Q: What does r2SCAN meta-GGA give for Sr2AgO3 (space group Immm)?
A: The density is 5.85 g/cm³, the energy above the convex hull of competing phases is -10 meV per atom, the E_coh is 4.61 eV/atom and the N(EF) is 0.10 per eV per atom.

Task: estimate the r2SCAN+rVV10 result for Ca2La12PtTe13 (space group No. 148).
Answer: V/N 33.2 Å3/atom

Task: estimate the HSE06 hybrid DFT result for CrVO3 (space group R-3).
Answer: ΔHf -2.56 eV/atom

Task: estimate the r2SCAN meta-GGA result for the (221) surface of TiNiRh2 (space group Cmcm).
Answer: WF 4.61 eV

Q: What does r2SCAN meta-GGA give for Sr2Ga2O5 (space group No. 46)?
A: The modulus of rigidity is 58 GPa and the elastic modulus is 151 GPa.

Task: estimate the r2SCAN+rVV10 result for the (10-1) facet of CsAgZrS3 (space group No. 11).
Answer: surface energy σ 0.39 J m-2

Task: estimate the r2SCAN meta-GGA result for Na7Be8MnSiO4(AsO4)7 (space group No. 82).
Answer: modulus of rigidity 42 GPa and elastic modulus 106 GPa

Task: estimate the r2SCAN meta-GGA result for Zr2NiPdSn2 (space group No. 115).
Answer: V/N 20.3 Å3/atom

Q: What does r2SCAN meta-GGA give for Na2ThOs4Si2P2 (space group P4/nmm) (remark: the magnetic order is undecided)?
A: The largest site-resolved magnetic moment is 0.08 Bohr magnetons, the net magnetization is 0.02 T and the magnitude of the spin polarization at the Fermi level is 8 %.

Task: estimate the r2SCAN meta-GGA result for MgWO4·H2O (space group No. 2).
Answer: electron polaron level below the CBM 2.42 eV, self-trapping energy of the electron polaron 1.09 eV and depth of the self-trapped electron level on W 2.42 eV

Task: estimate the r2SCAN meta-GGA result for the (130) surface of W2ReFeB3 (space group Cmcm).
Answer: WF 4.96 eV

Task: estimate the r2SCAN+U+rVV10 result for the (0001) facet of Ni(NO3)2 (space group No. 147).
Answer: E_vac − E_VBM 7.40 eV